Within PET-OMAD-S (machine-learned potential), Ag3Zn4 (No. 139) (remark: doubtful: it relaxed to a cell whose proportions differ from the given one's by over 8%) is found to have an elastic tensor component C11 of 101.2 GPa, an elastic tensor component C12 of 105.5 GPa, an elastic tensor component C13 of 100.4 GPa, an elastic tensor component C33 of 123.8 GPa and an elastic tensor component C44 of 59.32 GPa.

Pb3MgSe4 (No. 215) was studied in LDA (remark: doubtful: the cell is unstable against strain in DFT), where its elastic tensor component C11 equals 41.78 GPa, its elastic tensor component C12 equals 37.82 GPa and its elastic tensor component C44 equals -10.19 GPa.

Within MACE-MPA-0 (machine-learned potential), AuAg3Co3Rh (No. 115) is found to have an elastic tensor component C11 of 137.7 GPa, an elastic tensor component C12 of 162.2 GPa, an elastic tensor component C13 of 128.3 GPa, an elastic tensor component C33 of 186.9 GPa and an elastic tensor component C44 of 62.12 GPa.

Fe5Mn2Ti (No. 139) was studied in SevenNet-l3i5 (machine-learned potential), where its elastic tensor component C11 equals 203.4 GPa, its elastic tensor component C12 equals 206.0 GPa, its elastic tensor component C13 equals 167.9 GPa, its elastic tensor component C33 equals 287.5 GPa and its elastic tensor component C44 equals 106.2 GPa.

CsBrF2 (P63/mmc) (on the lattice of CsIF2) was studied in r2SCAN, where its elastic tensor component C11 equals 15.42 GPa, its elastic tensor component C12 equals 8.62 GPa, its elastic tensor component C13 equals 7.86 GPa, its elastic tensor component C33 equals 14.27 GPa and its elastic tensor component C44 equals -0.21 GPa.

Within PET-OMAD-S (machine-learned potential), MoNb2ZrGe4 (No. 166) is found to have an elastic tensor component C11 of 205.9 GPa, an elastic tensor component C12 of 165.5 GPa, an elastic tensor component C13 of 113.0 GPa, an elastic tensor component C33 of 143.3 GPa and an elastic tensor component C44 of 48.52 GPa.

Within WC, SnTi3 (No. 221) (fixed Sc3Sn cell) (remark: doubtful) is found to have an elastic tensor component C11 of 38.94 GPa, an elastic tensor component C12 of 52.38 GPa and an elastic tensor component C44 of 30.21 GPa.

Ga2Ir3V (No. 123) (pressure: 5 GPa) was studied in HSE06 (remark: doubtful), where its elastic tensor component C11 equals 491.9 GPa.

Within PBEsol, Ni5FeCo4 (P4/mmm) (remark: doubtful: the cell is unstable against strain in DFT) is found to have an elastic tensor component C11 of 163.5 GPa, an elastic tensor component C12 of 304.0 GPa, an elastic tensor component C13 of 173.9 GPa, an elastic tensor component C33 of 371.8 GPa and an elastic tensor component C44 of 124.5 GPa.

Within SevenNet-0 (machine-learned potential), NbLaS4 (No. 88) (fixed LaVS4 cell) is found to have an elastic tensor component C11 of 93.51 GPa, an elastic tensor component C12 of 63.80 GPa, an elastic tensor component C13 of 52.40 GPa, an elastic tensor component C33 of 75.46 GPa and an elastic tensor component C44 of 13.64 GPa.

Within r²SCAN+rVV10, tin monoxide (No. 186) (remark: doubtful: the cell is unstable against strain in DFT) is found to have an elastic tensor component C11 of 53.54 GPa, an elastic tensor component C12 of 67.57 GPa, an elastic tensor component C13 of 11.01 GPa, an elastic tensor component C33 of 30.56 GPa and an elastic tensor component C44 of 19.82 GPa.

Within PET-OMat-S (machine-learned potential), Al8Mo (No. 139) is found to have an elastic tensor component C11 of 76.08 GPa, an elastic tensor component C12 of 126.2 GPa, an elastic tensor component C13 of 70.50 GPa, an elastic tensor component C33 of 136.6 GPa and an elastic tensor component C44 of 11.21 GPa.

Pt2NiCo2 (No. 160) was studied in r2SCAN (remark: doubtful: the cell is unstable against strain in DFT), where its elastic tensor component C11 equals 348.8 GPa, its elastic tensor component C12 equals 177.4 GPa, its elastic tensor component C13 equals 130.7 GPa, its elastic tensor component C33 equals 368.2 GPa and its elastic tensor component C44 equals 32.22 GPa.

Cu4W (No. 166) was studied in EAM (force field), where its elastic tensor component C11 equals 143.9 GPa, its elastic tensor component C12 equals 83.08 GPa, its elastic tensor component C13 equals 63.16 GPa, its elastic tensor component C33 equals 193.9 GPa and its elastic tensor component C44 equals 26.04 GPa.

Within PET-OMAD-S (machine-learned potential), AlCu2Pd4Y (No. 166) is found to have an elastic tensor component C11 of 207.9 GPa, an elastic tensor component C12 of 120.3 GPa, an elastic tensor component C13 of 101.5 GPa, an elastic tensor component C33 of 149.9 GPa and an elastic tensor component C44 of 19.41 GPa.

Within MACE-MPA-0 (machine-learned potential), Al2Cu4Ni (No. 107) is found to have an elastic tensor component C11 of 112.5 GPa, an elastic tensor component C12 of 140.5 GPa, an elastic tensor component C13 of 109.6 GPa, an elastic tensor component C33 of 187.0 GPa and an elastic tensor component C44 of 80.03 GPa.

Within PET-MAD-S 1.6 (machine-learned potential), Sr2Zn3Ga4Pb (P-4m2) is found to have an elastic tensor component C11 of 83.54 GPa, an elastic tensor component C12 of 26.20 GPa, an elastic tensor component C13 of 37.69 GPa, an elastic tensor component C33 of 89.14 GPa and an elastic tensor component C44 of -43.99 GPa.

MoVCrN3 (No. 156) was studied in SevenNet-0 (machine-learned potential), where its elastic tensor component C11 equals 338.3 GPa, its elastic tensor component C12 equals 344.8 GPa, its elastic tensor component C13 equals 315.6 GPa, its elastic tensor component C33 equals 380.9 GPa and its elastic tensor component C44 equals 39.17 GPa.

CaGeTe2O8 (R-3m) was studied in MACE-MPA-0 (machine-learned potential), where its elastic tensor component C11 equals 91.73 GPa, its elastic tensor component C12 equals 141.9 GPa, its elastic tensor component C13 equals -7.94 GPa, its elastic tensor component C33 equals 99.93 GPa and its elastic tensor component C44 equals -25.98 GPa.

Within PBEsol, ErOH (F-43m) (remark: doubtful: the cell is unstable against strain in DFT) is found to have an elastic tensor component C11 of 147.6 GPa, an elastic tensor component C12 of 63.78 GPa and an elastic tensor component C44 of -226.6 GPa.

YBr3 (P63/m) (on the lattice of CeBr3) was studied in PBEsol, where its elastic tensor component C11 equals 25.46 GPa, its elastic tensor component C12 equals 7.54 GPa, its elastic tensor component C13 equals 28.36 GPa, its elastic tensor component C33 equals 46.97 GPa and its elastic tensor component C44 equals 23.61 GPa.

Al2Mo (No. 139) was studied in PBEsol (remark: doubtful: the cell is unstable against strain in DFT), where its elastic tensor component C11 equals 117.7 GPa, its elastic tensor component C12 equals 209.9 GPa, its elastic tensor component C13 equals 114.5 GPa, its elastic tensor component C33 equals 215.2 GPa and its elastic tensor component C44 equals 83.05 GPa.

CsRbBr2I4 (R-3m) was studied in PET-MAD-S 1.6 (machine-learned potential), where its elastic tensor component C11 equals 14.69 GPa, its elastic tensor component C12 equals 7.84 GPa, its elastic tensor component C13 equals -1.42 GPa, its elastic tensor component C33 equals 30.05 GPa and its elastic tensor component C44 equals 0.87 GPa.

Within MACE-MPA-0+D3(BJ) (machine-learned potential), AsCl5 (P63/mmc) is found to have an elastic tensor component C11 of 7.58 GPa, an elastic tensor component C12 of 6.90 GPa, an elastic tensor component C13 of 7.03 GPa, an elastic tensor component C33 of 41.14 GPa and an elastic tensor component C44 of -0.98 GPa.

Within PET-OMAD-S (machine-learned potential), Bi2CdPb2 (No. 139) (remark: doubtful: the cell is unstable against strain in DFT) is found to have an elastic tensor component C11 of 19.45 GPa, an elastic tensor component C12 of 30.11 GPa, an elastic tensor component C13 of 30.79 GPa, an elastic tensor component C33 of 55.90 GPa and an elastic tensor component C44 of -16.84 GPa.

Within MACE-MPA-0 (machine-learned potential), Y2PN2 (No. 139) (fixed U2PN2 cell) is found to have an elastic tensor component C11 of 92.94 GPa, an elastic tensor component C12 of 60.81 GPa, an elastic tensor component C13 of 102.1 GPa, an elastic tensor component C33 of 124.0 GPa and an elastic tensor component C44 of -5.97 GPa.

PtTi3 (No. 221) was studied in SevenNet-l3i5 (machine-learned potential), where its elastic tensor component C11 equals 151.2 GPa, its elastic tensor component C12 equals 155.9 GPa and its elastic tensor component C44 equals 22.33 GPa.

Within AM05, cesium hexafluorobromate (No. 166) is found to have an elastic tensor component C11 of 23.07 GPa, an elastic tensor component C12 of 10.92 GPa, an elastic tensor component C13 of 4.69 GPa, an elastic tensor component C33 of 23.58 GPa and an elastic tensor component C44 of -5.28 GPa.

Mg3Pd4Hg2 (P-3m1) was studied in MACE-MPA-0 (machine-learned potential), where its elastic tensor component C11 equals 149.8 GPa, its elastic tensor component C12 equals 68.50 GPa, its elastic tensor component C13 equals 53.82 GPa, its elastic tensor component C33 equals 122.7 GPa and its elastic tensor component C44 equals 18.44 GPa.

La3GeN2 (I4/mmm) was studied in PET-OMat-S (machine-learned potential), where its elastic tensor component C11 equals 88.96 GPa, its elastic tensor component C12 equals 104.2 GPa, its elastic tensor component C13 equals 52.84 GPa, its elastic tensor component C33 equals 113.2 GPa and its elastic tensor component C44 equals -97.88 GPa.

LaPd3B (Pm-3m) was studied in PBEsol (remark: doubtful: the cell is unstable against strain in DFT), where its elastic tensor component C11 equals 200.9 GPa, its elastic tensor component C12 equals 117.2 GPa and its elastic tensor component C44 equals -33.45 GPa.

H2Pb2O3 (No. 164) was studied in rev-vdW-DF2, where its elastic tensor component C11 equals 67.21 GPa, its elastic tensor component C12 equals 38.22 GPa, its elastic tensor component C13 equals 17.55 GPa, its elastic tensor component C33 equals 49.24 GPa and its elastic tensor component C44 equals -3.77 GPa.